DFT results

Q: What does PET-MAD-S 1.6+D3(BJ) (machine-learned potential) give for ordered Mg0.5Zn0.5O in Cm, #8 (-2% biaxial strain in the (001) plane)?
A: The cell volume per atom is 11.4 Å^3/atom.

Q: What does GGA-PBE give for FeRhNiAl in Pmmm, #47?
A: The magnetic moment per atom is 0.93 μ_B/atom.

Task: estimate the GGA-PBE result for a two-dimensional (2D) nanosheet of SnSiS2Se2 (on the lattice of SnGeS2Se2) (remark: doubtful).
Answer: CBM depth below vacuum 5.94 eV

Task: estimate the MACE-MPA-0+D3(BJ) (machine-learned potential) result for ordered In0.5Al1.5O3 in R-3, #148.
Answer: K_0 176 GPa

Q: What does r2SCAN+rVV10 give for α-boron suboxide (+0.8% uniaxial strain along [1-100])?
A: The E_strain is 0.780 meV atom⁻¹ and the tension-positive uniaxial stress is 4.612 GPa.

Q: What does r2SCAN+rVV10 give for Sn3C in P3m1?
A: The average DOS within approximately ±0.2 eV of the Fermi level is 0.434 states/eV per atom and the mean Fermi velocity ⟨v_F⟩ is 6.611 10⁵ m/s.

Q: What does r2SCAN+D3(BJ) give for TiMoS4 in P-6m2 (remark: doubtful)?
A: The average DOS within approximately ±0.2 eV of the Fermi level is 0.149 states/eV per atom.

Q: What does revPBE give for NiRu2Zn in P4/mmm, #123?
A: The E_f is 0.13 eV per atom.